Computed values

According to HSE06, Zn2TeO5 (C2/c) has a theoretical least direct gap of 3.27 eV and a theoretical band gap with spin-orbit coupling of 3.11 eV.

At the HSE06 level, zincblende gallium nitride (F-43m) shows a theoretical least direct gap of 3.00 eV and a theoretical band gap with spin-orbit coupling of 3.00 eV. Experimentally, GaN (F-43m) has a band gap of 3.27 eV (sphalerite) and a band gap of 3.3 eV (zincblende, 0 K).

According to HSE06, CdZrBr<sub>6</sub> (P-31c) has a theoretical least direct gap of 3.62 eV.

At the r2SCAN+U level, Li<sub>2</sub>Mn<sub>3</sub>Si<sub>3</sub>O<sub>10</sub> (C2/c) shows a theoretical least direct gap of 3.34 eV.